{"compound": "4H-SiC", "space_group": "P63mc", "system": "substitutional Ge on the Si site, 4H structure, uncharged defect at the h site of the Si sublattice, mean over all directions", "method": "r2SCAN + T-matrix and Boltzmann transport", "remark": "this method missed its lab check", "phonon thermal conductivity at 300 K and a defect density of 1 × 10¹⁷ cm⁻³ [W m-1 K-1]": 428, "κ_lat(300 K) at a defect concentration of 1×10¹⁸ cm⁻³ [W m-1 K-1]": 419, "kL (300 K, defect conc. 1e19 cm⁻³) [W m-1 K-1]": 363, "lattice thermal conductivity at 300 K for a defect concentration of 1 × 10²⁰ cm⁻³ [W m-1 K-1]": 223, "kL (300 K, defect conc. 1e21 cm⁻³) [W m-1 K-1]": 99.9}